DFT results

| compound | symmetry | method | result |
|---|---|---|---|
| RbIn3S5 | P2/m, monoclinic | r2SCAN+rVV10 shifted to the HSE06 gap | refractive index extrapolated to infinite wavelength 2.40; high-frequency relative permittivity 5.78; n(589 nm) 2.56; Δn (long-wavelength limit) 0.071; birefringence at 589 nm 0.078; direct optical absorption onset E_onset at 1 μm⁻¹ 2.65 eV |
| Mg5NiO6 | C2/m | r2SCAN+U shifted to the HSE06 gap | refractive index extrapolated to infinite wavelength 1.74; high-frequency relative permittivity 3.04; n(589 nm) 1.76; Δn (long-wavelength limit) 0.002; birefringence at 589 nm 0.003; Abbe coefficient 58 |
| Mn3Fe4V6O24 | P-1 | r2SCAN+U shifted to the HSE06 gap | refractive index extrapolated to infinite wavelength 2.20; high-frequency relative permittivity 4.83; n(589 nm) 2.35; Δn (long-wavelength limit) 0.082; birefringence at 589 nm 0.107; direct optical absorption onset E_onset at 1 μm⁻¹ 2.41 eV |
| FrCuCoS2 | I-4m2, tetragonal | r2SCAN shifted to the HSE06 gap | refractive index extrapolated to infinite wavelength 2.39; high-frequency relative permittivity 5.69; n(589 nm) 2.63; Δn (long-wavelength limit) 0.332; birefringence at 589 nm 0.539; direct optical absorption onset E_onset at 1 μm⁻¹ 2.59 eV |